Calculated properties

[SCAN] tetragonal Sr2Rh4Ga3Sn in P-4m2, neutral Sn antisite on the Rh site (site 1 of 3), 30-atom cell: DOS within ~0.4 eV of EF = 0.480 states/eV per atom
[BEEF-vdW] tetragonal Ag2CuSnS4 in I-4, Bi-for-Sn substitution, 1 in 4: DOS within ~0.4 eV of EF = 0.624 states/eV per atom
[hybrid DFT (HSE06)] tetragonal AgCuHgSnTe4 in I-4: computed width of the largest electronic gap close to EF = 0.425 eV, computed occupied-unoccupied gap = 0.425 eV
[DFT (r2SCAN)] monoclinic LuScTa2O8 in P2, Zr-for-Ta substitution (site 2 of 2), 1 in 4: net spin magnetisation per cell = 1 μ_B, highest spin moment of any atom = 0.136 μ_B
[r2SCAN+SOC] monoclinic LaY2Ir7Cu2 in C2/m, Ca-for-Y substitution, 1 in 6 (remark: doubtful: it includes the strain energy of another functional's geometry): energy of substitution = 1.09 eV
[DFT-PBEsol] orthorhombic LaAuS2 in Pbcm, neutral interstitial Cu atom, 32-atom cell, from the pure elements: E_f = 1.41 eV
[MACE-MPA-0 (machine-learned potential)] Hf3AuCu2Zn3 in P-62m, (10-10) surface, 6.0 Å film: surface energy per unit area = 1.79 J m⁻²
[DFT (r2SCAN)] rhombohedral Sc4AuZnGa2 in R-3m, Cd-for-Zn substitution, 1 in 4: energy of substitution = 0.27 eV